First-principles data

Calculations on the recoil ejection of ZnCl from the surface of OH-bearing amorphous InGaZnO4 in reconstructed form, with HCl added at 5.2 per nm² (centre-of-mass kick of 4.243 eV on ZnCl along the outward normal, anchored by 1 Zn-O and 2 Zn-Cl bonds, Zn 1.47 Å under the highest atom, 1.16 nm² cell, 0 K, one trajectory, fragment defined as the kicked atoms plus attached ligands, excluding any that came off) with r2SCAN molecular dynamics (remark: a learned potential made the glass) yield an upward displacement of the departing fragment at t = 19.3 fs of 0.53 Å, an upward displacement of the departing fragment at t = 40.3 fs of 1.03 Å, an upward displacement of the departing fragment at t = 65.8 fs of 1.50 Å, an upward displacement of the departing fragment at t = 106.3 fs of 2.02 Å, an upward displacement of the departing fragment at t = 154.3 fs of 2.51 Å and an upward displacement of the departing fragment at t = 223.3 fs of 3.00 Å. With r2SCAN molecular dynamics, we obtain for the recoil ejection of SiF2 from the surface of α-quartz SiO2(0001) with 9.7 F per nm² (SiF2 given 17.83 eV along the outward surface normal as one unit, bound by 2 Si-O bonds, Si 1.29 Å beneath the top atom, 1.44 nm² cell, T = 0 K, one MD run, leaving fragment counted as the kicked atoms and any ligands that stayed on them, without those that detached) (remark: may be off, as the trajectory didn't conserve energy well) an upward displacement of the departing fragment at t = 7.5 fs of 0.53 Å, an upward displacement of the departing fragment at t = 16.46 fs of 1.07 Å, an upward displacement of the departing fragment at t = 26.15 fs of 1.53 Å, an upward displacement of the departing fragment at t = 42.21 fs of 2.03 Å, an upward displacement of the departing fragment at t = 79.44 fs of 2.52 Å and an upward displacement of the departing fragment at t = 157.06 fs of 3.01 Å. Calculations on the recoil ejection of HfF from the surface of fluorinated monoclinic HfO2(001) with 7.6 bridging F per nm², then modified by replacing O with 2 F at 0.9 per nm² (27.05 eV recoil along the outward surface normal applied to HfF as a unit, bridging ligands included, 5 Hf-O, 1 Hf-F and 1 F-Hf surface bonds, Hf 2.23 Å beneath the topmost atom, 1.06 nm² supercell, T = 0 K, single MD trajectory, fragment taken as the kicked atoms with any ligands carried along, less any that detached) with r2SCAN molecular dynamics yield an upward displacement of the departing fragment at t = 217.55 fs of 6.52 Å, an upward displacement of the departing fragment at t = 243.5 fs of 7.01 Å and an upward displacement of the departing fragment at t = 268.82 fs of 7.50 Å. With r2SCAN molecular dynamics, we obtain for the recoil ejection of SO from the surface of monolayer MoS2 with 8.6 O per nm² added (SO given 3.075 eV along the outward surface normal as one unit, bound by 2 S-O bonds, S 3.25 Å beneath the top atom, 1.40 nm² cell, T = 0 K, one MD run, leaving fragment counted as the kicked atoms and any ligands that stayed on them, without those that detached) (remark: may be off, as the trajectory didn't conserve energy well) an upward displacement of the departing fragment at t = 146.37 fs of 3.53 Å, an upward displacement of the departing fragment at t = 179.37 fs of 4.02 Å, an upward displacement of the departing fragment at t = 215.36 fs of 4.51 Å, an upward displacement of the departing fragment at t = 263.36 fs of 5.03 Å, an upward displacement of the departing fragment at t = 314.36 fs of 5.50 Å and an upward displacement of the departing fragment at t = 377.36 fs of 6.00 Å. Calculations on the recoil ejection of Cu from the surface of Cl/Cu(110) at a coverage of 8.4 atoms/nm² (kick along the outward normal to the Cu atom, which has 7 Cu-Cu and 2 Cu-Cl bonds to the surface and lies 1.82 Å below the highest atom, 0.72 nm² cell at 0 K, one trajectory after a recoil of 6.24 eV, the departing fragment being the kicked atoms with any ligands that hung on them, less any that have broken away) with r2SCAN molecular dynamics yield an upward displacement of the departing fragment at t = 13.57 fs of 0.58 Å, an upward displacement of the departing fragment at t = 24.92 fs of 1.02 Å, an upward displacement of the departing fragment at t = 39.51 fs of 1.56 Å, an upward displacement of the departing fragment at t = 52.2 fs of 2.01 Å, an upward displacement of the departing fragment at t = 68.5 fs of 2.54 Å and an upward displacement of the departing fragment at t = 86.95 fs of 3.07 Å.